First-principles data

FePtB2 (Amm2, orthorhombic), constrained to the FeNiB2 lattice
functional: DFT (PBE)
average DOS within approximately ±0.2 eV of the Fermi level: 0.437 states/eV per atom
average Fermi velocity: 3.347 10⁵ m/s
spin polarization near the Fermi level: -17.28 %
maximum spin magnetic moment on a single atom: 0.824 μ_B

VOSe (Cmmm), -3.6% uniaxial strain along [100]
functional: DFT (PBE)
average DOS within approximately ±0.2 eV of the Fermi level: 0.624 states/eV per atom
spin polarization near the Fermi level: 74.89 %
maximum spin magnetic moment on a single atom: 1.461 μ_B

PtNiSi (F-43m, cubic), external pressure of 5 GPa
functional: DFT (PBEsol)
average DOS within approximately ±0.2 eV of the Fermi level: 0.578 states/eV per atom
average Fermi velocity: 6.930 10⁵ m/s

Ti4CN3 (Cmmm, orthorhombic), +1% biaxial (100) strain at constant perpendicular cell length
functional: PW91
average DOS within approximately ±0.2 eV of the Fermi level: 0.388 states/eV per atom